Computed values

| Formula | Symmetry | System | Method | Remark | Result |
|---|---|---|---|---|---|
| Ta$_5$Ni$_8$ | R$\bar{3}$m | - | r²SCAN | - | average volume per atom 13 Å³/atom |
| antiperovskite Nd3TlN (100) | - | - | r²SCAN | - | surface energy 1.0 J m⁻² |
| Sb$_3$AsS$_6$ | Pmc2$_1$ | Ga-on-As substitution (Ga$_{As}$) | the study of a defect (r2SCAN+rVV10, against HSE06's band edges) | - | E$_{form}$ (mid-gap Fermi level, growth conditions favoring the defect) 0.66 eV |
| La$_2$Ga$_2$Ge | Cmcm | - | r²SCAN | - | K$_0$ 69 GPa |
| Hf$_5$O$_2$N$_5$ | C2/m | F at an interstitial site (F$_{i}$) | r²SCAN | - | E$_b$ of one added F atom 1.71 eV; change in cell volume induced by one extra fluorine atom 7.2 Å^3; difference in total cell magnetic moment (with minus without one interstitial F atom) 0.00 μB |
| (201)-oriented ordered Hf$_{0.25}$Zr$_{0.75}$N surface | Cmmm | - | the study of adsorption in HSE06+D4 (starting from r2SCAN's structures) | - | energy of adsorption of hydrogen from D4-corrected HSE06 -0.46 eV; energy of adsorption of chlorine from D4-corrected HSE06 -2.57 eV; difference in adsorption energies ΔE$_{ads}$(H) − ΔE$_{ads}$(Cl) from D4-corrected HSE06 2.11 eV |
| Sc$_2$TiO$_5$ | Cmc2$_1$ | In-on-Ti substitution (In$_{Ti}$) | the study of a defect in HSE06 (with r2SCAN's lattice and size correction) | - | depth of the defect donor level from the conduction band edge (HSE06 hybrid functional) 4.24 eV; HSE06 defect acceptor level above the VBM 1.09 eV; deepest defect level from the nearest band edge (HSE06) 1.09 eV |
| (0001)-oriented Sc$_2$Co$_3$Al surface | R$\bar{3}$m | - | r2SCAN+rVV10 | - | work function 3.4 eV |
| Hf3TiN | C2/m | dilute W solute | r²SCAN | - | enthalpy of solution of W 0.71 eV; W solution enthalpy at saturation 0.94 eV; change in supercell volume due to one W atom -7.0 Å^3 |
| Sc$_2$AgTe | Cmcm | - | r²SCAN | - | E$_f$ -0.7 eV/atom |
| Ta$_3$Te$_4$ | P6$_3$/m | - | r²SCAN | - | mass per unit volume 9.55 g cm⁻³; ΔE vs. competing phases 61 meV atom⁻¹; atomisation energy per atom 5.05 eV/atom; total DOS at the Fermi energy 0.41 per eV per atom |
| Co$_3$CdN | Pm$\bar{3}$m | - | r²SCAN | - | net spin moment 0.8 μB per atom |
| Ba$_4$As$_2$I | R$\bar{3}$m | - | r2SCAN+rVV10 | - | E$_f$ -1.5 eV/atom |
| (010)-oriented La$_3$Bi$_2$Te surface | Immm | - | RPBE | on (010), O next to La, H to Bi and La | RPBE activation energy for H$_2$O dissociation from the gas phase 0.44 eV; RPBE energy barrier for H$_2$O dissociation from the molecularly adsorbed state 0.94 eV; RPBE transition-state energy for H$_2$O dissociation 0.444 eV |
| Cs$_2$GeCl$_6$ | Fm$\bar{3}$m | - | r2SCANh | - | net spin moment 0.0 μB per atom |
| delafossite CuFeO2 | R-3m | - | r2SCAN+U+rVV10 | - | shear modulus of elasticity 49 GPa; elastic modulus (E) 134 GPa |